* Zr16Au17In15 (I-43m), neutral In vacancy: DFT (r2SCAN) change of the net moment by a vacancy 0.00 μB
* BaBi2S4 (R-3m), neutral Bi vacancy: r2SCAN+rVV10 change of the net moment by a vacancy 1 μB
* Pb2Y2O7 (Fd-3m, cubic), neutral point defect V_O: hybrid DFT (HSE06) change of the net moment by a vacancy 0.00 μB
* Pa2CuAu3 (Fmmm, orthorhombic), neutral point defect V_Cu: DFT (r2SCAN) change of the net moment by a vacancy 0.06 μB
* Li4Ag11Al (I4/mmm), neutral Li vacancy: DFT (r2SCAN) change of the net moment by a vacancy 0.00 μB
* TaNiPt (I4mm, tetragonal), neutral point defect V_Ni: DFT (r2SCAN) change of the net moment by a vacancy 0.00 μB
* K3NaSn2Se (Fd-3m, cubic), neutral point defect V_Se: r2SCAN+rVV10 change of the net moment by a vacancy 0.00 μB
* magnesium boronitride (Mg3BN3) (P63/mmc, hexagonal), neutral point defect V_B: DFT (r2SCAN) change of the net moment by a vacancy 1 μB